Computed values

formula	system	theory	result
gaseous IrH(CH3)Cp	-	ωB97X-D3(BJ)	dipole moment 3.08 D
gaseous La(bipy)(hfac)3	from the crystal with space group P-1, 4 formula units per primitive cell, hypothetical packing copied from the Tb analogue, an ordered model of a disordered crystal	rev-vdW-DF2	dipole moment 10.63 D; mean La-O bond length 2.475 Å; mean La-N bond length 2.682 Å
gaseous ScH(NMe2)2	name: bis(dimethylamido)hydridoscandium	ωB97M-V without VV10//ωB97X-D3(BJ)	dipole moment 1.87 D
gaseous Re(CH3CH(CH3)O)F5	-	ωB97X-D3(BJ)	dipole moment 6.11 D
gaseous Zr(C11H19O4)2(NMe2)2 (C11H19O4 has SMILES CC(C)(C)OC(=O)C=C([O-])OC(C)(C)C)	from the crystal, s.g. P-1, 4 f.u./primitive cell, hypothetical packing copied from the Ti compound	rev-vdW-DF2	dipole moment 0.62 D; mean Zr-O bond length 2.175 Å; mean Zr-N bond length 2.081 Å
gaseous Cu(C2H5)(dmap)	dmap: 1-dimethylamino-2-propoxide	ωB97X-D3(BJ)	dipole moment 4.28 D
gaseous Cu(CH3O)(cod)	cod: 1,5-cyclooctadiene	ωB97X-D3(BJ)	dipole moment 5.97 D
gaseous TaBr(CO)4	-	ωB97X-D3(BJ)	dipole moment 0.28 D
gaseous Pd(C8H12NO4)2 (C8H12NO4 has SMILES CCC(=N)C(C(=O)OC)=C([O-])OC)	from the crystal with space group P21/c, 4 formula units per primitive cell	rev-vdW-DF2	dipole moment 1.02 D; mean Pd-O bond length 2.014 Å; mean Pd-N bond length 1.955 Å
gaseous GeH(CH3)3	-	ωB97X-D3(BJ)	dipole moment 0.56 D
gaseous BI2CH3	-	ωB97X-D3(BJ)	dipole moment 1.39 D
gaseous In(OH)2F	-	ωB97X-D3(BJ)	dipole moment 0.23 D